Computed values

When monoclinic Na<sub>4</sub>Ni<sub>3</sub>AuF<sub>12</sub> in P2<sub>1</sub>/c is calculated with HSE06, the theoretical electronic band gap is 2.24 eV.
We ran HSE06 with spin-orbit coupling on trigonal LiSbS<sub>2</sub> in P-3m1 and found that its theoretical electronic band gap is 1.42 eV.
We ran r²SCAN on rhombohedral Ni<sub>2</sub>CuC<sub>2</sub> in R-3m and found that its theoretical electronic band gap is 0.00 eV.
We ran HSE06 on Sr2Ge in Fm-3m and found that its theoretical electronic band gap is 0.76 eV.